LaCO (C2/m) was studied in r2SCAN+rVV10, where its calculated smallest direct band-gap energy E_g,dir equals 3.29 eV.
Within r2SCAN+U, tetragonal CrZrO4 (I41/amd, No. 141) is found to have a shear modulus of 120 GPa and an E of 311 GPa.
tetragonal ordered Cd0.5Zn0.5Te (I-42d, No. 122) was studied in r2SCAN+rVV10, where its calculated Kane energy E_P of the lowest direct interband transition equals 13.52 eV.
A (001)-oriented surface of monoclinic Cu2HgGeTeSe3 (Cm, No. 8) was studied in r²SCAN, where its surface energy σ equals 0.30 J/m^2.